At the PBE0-D3(BJ) on r²SCAN+rVV10 geometries level, one triplet O2 molecule in a-As2Se3 (at one cell's lowest site, centred 2.79 Å from the nearest atom of the undisturbed glass, closest contact O to As 2.81 Å) (remark: not checked against measurements; a learned potential made the glass; the search can miss sites where the gas takes an electron or reacts) shows a solution energy E_sol (gas-phase reference, negative = bound) of 0.03 eV.
At the r²SCAN with semicore states level, a Zn atom (bonded to 4 O at 1.97 to 2.05 Å) in non-crystalline In–Ga–Zn oxide with [In]:[Ga]:[Zn] = 3:1:1 (defect-free, quenched sample 5) (remark: such values missed their lab check; a learned potential made the glass) shows a nuclear quadrupole coupling constant C_Q of ⁶⁷Zn of 15.2 MHz.
At the r2SCAN level, substitutional Si neighboring interstitial F in germanium (Ge) (at the measured lattice, charge -1, C3v symmetry, local vibrational mode: the 2nd highest of 2, 2-fold degenerate) (remark: the cell may be too small; may depend on the cell's size and k-points) shows a kinetic energy distribution (KED) fraction for the Si atom in the defect of 0.82, a fraction of the mode's kinetic energy on a Ge atom 2.41 Å from the defect's Si atom (largest fraction among 3 such atoms) of 0.06, a fraction of the mode's kinetic energy on a Ge atom 2.41 Å from the defect's Si atom (2nd largest fraction among 3 such atoms) of 0.05 and a squared amplitude of the normalised mass-weighted eigenvector on a Ge atom 2.41 Å from the defect Si, 3rd largest of 3 such values of 0.05.
According to r²SCAN ΔSCF on r²SCAN+rVV10 geometries, an Al atom (bonded to 3 H and N, and to 3 Cu of the surface) of intact adsorbed AlH3(NEtMe2) on bare Cu(111) (coverage 1.14 per nm²) (remark: not checked against measurements; at best metastable, as a reacted form is lower) has a core-level Al 2p3/2 binding-energy shift (relative to Al bonded to 3 H and N in gaseous AlH3(NEtMe2), after adding the adsorbate-free surface's work function) of -0.25 eV, an initial-state part of the Al 2p3/2 shift (relative to Al bonded to 3 H and N in gaseous AlH3(NEtMe2), after adding the adsorbate-free surface's work function) of 2.56 eV and a final-state (screening) part of the Al 2p3/2 shift (relative to Al bonded to 3 H and N in gaseous AlH3(NEtMe2), after adding the adsorbate-free surface's work function) of -2.81 eV.
According to optB88-vdW//rev-vdW-DF2, dmap adsorbed on Al/Ni-terminated NiAl(110) precovered with 6.4 O per nm² (0.94 nm² cell, dmap: 1-dimethylamino-2-propoxide) (remark: the same calculation in rev-vdW-DF2 missed its lab check on clean surfaces; the search may have missed a lower arrangement of the layer) has a formation energy relative to CH4(g), H2O(g), NH3(g) and H2(g) of 2.04 eV and a change in adsorbate binding energy from the clean surface (positive = weakened, negative = strengthened) of -0.70 eV.
At the PBEsol on HSE06 geometries level, an O vacancy (charge +2; 3.0 Å into the amorphous Al2O3 from the interface at the Ga face (0001) of Al0.25Ga0.75N; nearest its centre are O at 2.0 Å, Al at 2.1 Å and O at 2.3 Å) in a stack of Al2O3-on-Al0.25Ga0.75N heterostructure with (0001) substrate orientation (remark: atoms' shifts narrowly missed their lab check; one small model of the interface; the glass has partly ordered) shows a defect-induced initial-state O 1s CLS of a single atom at 2.0 Å from the centre of the defect of 0.87 eV, a defect-induced initial-state Al 2p CLS of a single atom at 2.1 Å from the centre of the defect of 0.98 eV, a defect-induced initial-state O 1s CLS of a single atom at 2.3 Å from the centre of the defect of 1.14 eV, a defect-induced initial-state Al 2p binding-energy shift for one atom 2.4 Å from the defect center (3rd highest value among 3 site types at that distance) of 0.61 eV, an initial-state Al 2p core-level shift (CLS) in binding energy due to the defect for a single atom at 2.4 Å from its centre (2nd highest in value of 3 inequivalent sites there) of 0.79 eV and an initial-state Al 2p core-level shift (CLS) in binding energy due to the defect for a single atom at 2.4 Å from its centre (highest in value of 3 inequivalent sites there) of 0.89 eV.
At the CCSD(T)//ωB97X-D3(BJ) level, the gas-phase dissociative electron attachment e⁻ + SnMe3(OMe) → SnMe2(OMe) + CH3⁻ (remark: not checked against measurements) shows a reaction threshold energy from thermochemistry at 0 K of 2.92 eV.
At the PBEsol level, the band of the skeletal bend at N bonded to two C and Si (mixed with the torsion of CH3 bonded to C; skeletal bend at CH2 bonded to C and N; the 3rd highest in wavenumber of 3 such; one mode per cell) at the reacting site before the step O-SiH2(NEt2)* + H2O → O-SiH2(OH)* + HNEt2 (earlier: SiH2(NEt2)2 binds at O-H and loses NEt2 as HNEt2) on a-InGaZnO4 with 6.9 surface OH sites per nm² (1.2 nm² cell) (remark: not checked against measurements; one small patch, and a learned potential made the glass) shows an IR intensity per cell with the field normal to the surface of 0.0 km/mol.
According to HSE06, a Zn vacancy with added 2 H near the interface of amorphous Al2O3 on ZnO(11-20) (2.3 Å into the ZnO from interface 1) (remark: one site in one model; shallow levels aren't counted) has an equilibrium charge state with E_F = E_VBM of ZnO of 2 e and a stable charge q at the ZnO conduction-band edge Fermi level position of 0.00 e.
According to RPBE ΔSCF on r²SCAN+rVV10 geometries, a surface Ti atom (bonded to 5 N, and to N of the adsorbate; 0.1 Å below the adsorbate-free surface's top heavy atom; one of 2 alike) beside the adsorbed product of the step Zr(NEtMe)4 → Zr(NEtMe)3* + NEtMe* on bare TiN(100) surface (coverage 0.86 per nm²) (remark: its lab check passed, but had no case like this; its calibration, in a metal, may not carry over; the product may have lower forms) has a Ti 2p3/2 core-level binding energy relative to E_F (calibrated against one experimental peak) of 454.69 eV.
At the DD-r²SCAN level, a Cr substitutional on Cd in cadmium telluride (CdTe) (net spin 3 μB at charge +1 and 4 μB at charge 0) (remark: such values missed their lab check) shows an E_em for electron capture at q = +1 (vertical, if radiative) of 1.34 eV and a vertical excitation energy from the VBM to the defect level, initial charge state +1 of 0.46 eV.
At the HSE06-D3//r²SCAN+rVV10 level, TiF4 precursor or reactant on an unpassivated monoclinic HfO2(-111) surface (coverage 0.76 per nm², intact) (remark: not checked against measurements) shows an adsorption energy (negative if bound) of -2.98 eV.
At the HSE06-D3//r²SCAN+rVV10 level, SiMe3Cl adsorbed on bare anatase TiO2(001) (coverage 0.78 per nm², reacted: split into SiC3H9 (on O) and Cl (on Ti), 1 Si-Cl bond opened) (remark: not checked against measurements; the real surface's reconstruction is left out; the surface is metastable, as it has a lower form; other products may be lower) shows an E_ads for reactive adsorption from the gas phase (negative if exothermic) of -2.65 eV.
At the r2SCAN level, a Ga atom (bonded to 4 O; 2.76 Å from the defect) at an O vacancy (charge 0; the missing O was bonded to 3 Ga; nearest metals Ga at 1.4 Å, Ga at 1.8 Å, Ga at 2.2 Å, Ga at 2.8 Å and Ga at 3.0 Å) in amorphous Ga2O3 (remark: not checked against measurements; a learned potential made the glass; with the core hole its sign may differ) shows an initial-state Ga 1s core-level binding energy shift relative to the Ga average in the defect-free film of 0.37 eV and a Ga 1s BE shift (initial state only, same atom, defective minus pristine) of 0.15 eV.
At the r²SCAN on HSE06 geometries level, a Ti substitutional on Si neighboring interstitial F in 4H-silicon carbide (4H polytype, charge 0, spin 1/2, on the quasi-cubic site of Si, about Cs symmetry, nucleus: C with 4 Si at 1.91 to 1.99 Å and 1 Ti at 2.20 Å, 2.2 Å from the atom with the most spin) (remark: this charge is never the stable one; in a test radical the isotropic part was over 25% off the all-electron value) shows a carbon-13 contact hyperfine coupling of -6.47 MHz and a ¹³C anisotropic hyperfine parameter b (A∥ = a + 2b) of 4.17 MHz.
At the r2SCAN level, (111) cleavage through a layer of substitutional Ge on Ir sites in iridium (Ir) in Fm-3m, #225 (3.91 Ge per nm² or 1 per 4 primitive cells of the plane, neutral cell, cut between atomic planes 2.22 Å apart, with Ge on the relaxed surface after cleaving) shows an electron work function (of the face with Ge) of 5.13 eV.
At the HSE06-D3(BJ)//r²SCAN+rVV10 level, the reaction Zn(OiPr)* + F* → Zn vacancy + ZnF(OiPr)(g) at a top Zn atom (originally bonded to 5 F) on ZnF2(110) (1.65 nm² cell) (remark: not checked against measurements) shows a desorption energy (E_des) of the etch product of 4.13 eV.
At the r²SCAN on HSE06 geometries level, Pd on Zr's site in monoclinic ZrO2 in P21/c (charge -3, spin 1/2, about C1 symmetry, nucleus: Zr with 7 O at 2.06 to 2.32 Å, 2.93 Å from the atom with the most spin) (remark: hardly checked against measurements for such a metal; the isotropic part is numerically unsure by about 3 MHz; the isotropic part lacks core polarization; in a test radical the isotropic part was over 25% off the all-electron value) shows an isotropic component of the ⁹¹Zr hyperfine tensor of 2.47 MHz.
According to PBE0-D3(BJ) on r²SCAN+rVV10 geometries, the reaction Si-C + HBr → Si-Br + H-C of one molecule with one Si-C bond in H-free amorphous silicon oxycarbide with 9 at.% C (Si42C10O64 model) (at one 1.97 Å bond picked for a low product, with the attacked Si bonded to 3 O and 1 C, and the leaving C to 4 Si at angles of 100°, 110° and 111° to the bond) (remark: the same calculation in r2SCAN+rVV10 missed its lab check on reaction energies; the glass is a bond-switching model) has an energy of the product minus that of the free molecule plus the empty glass of -2.35 eV.
According to transition-state theory on rev-vdW-DF2//r²SCAN+rVV10, the reaction AsH2C(CH3)3(g) → AsHC(CH3)3* + H* (dissociative adsorption; AsHC(CH3)3 goes to the Al atom and H to the Sb atom) at two bonded surface atoms (bare Al and bare Sb) on clean AlSb (110) (1.61 nm² cell) (remark: r2SCAN+rVV10 missed its lab check on barriers) has a log10 of the rate constant in s⁻¹ from the adsorbed state at 400 °C of 4.7, a log10 of the rate constant in s⁻¹ from the adsorbed state at 550 °C of 6.2 and a log10 of the rate constant in s⁻¹ from the adsorbed state at 700 °C of 7.3.
At the HSE06-D3(BJ)//r²SCAN+rVV10 level, the reaction O-H* + O-Pd(hfac)* → (O)2Pd* + Hhfac (later ligand exchange; following O-H* + Pd(hfac)2 → O-Pd(hfac)* + Hhfac; the grafted Pd is bonded to one O and one OH of the surface) on OH-functionalized amorphous SiO2 (4.1 groups/nm²) (1.45 nm² cell) (remark: r2SCAN+rVV10 missed its lab check on barriers; may be largely strain; one patch of a glass that a learned potential made) shows an E_TS − E_IS (activation barrier from the start of the path) of 1.45 eV and a reverse barrier height measured from the adsorbed product state of 0.08 eV.
At the r2SCAN level, Cl bound to the Si vacancy in trimolybdenum silicide (Mo3Si) in Pm-3n, #223 (Cl next to 12 Mo) (remark: rough, from a coarse k-mesh) shows a relaxation volume of 4.5 Å³.
At the HSE06 level, free-standing 1T-PtSe2 monolayer with an B interstitial inside the layer (remark: not checked against measurements) shows a binding energy of the free neutral atom to the sheet (positive if bound) of 4.87 eV.
According to r²SCAN+rVV10, the reaction AsH2C(CH3)3(g) → AsHC(CH3)3* + H* (dissociative adsorption; AsHC(CH3)3 goes to the In atom and H to the As atom) at two bonded surface atoms (bare In and bare As) on clean InAs (110) (1.57 nm² cell) (remark: not checked against measurements) has a precursor-state adsorption energy before reaction (negative = bound) of -0.94 eV and a reaction energy relative to the separated reactants of -0.79 eV.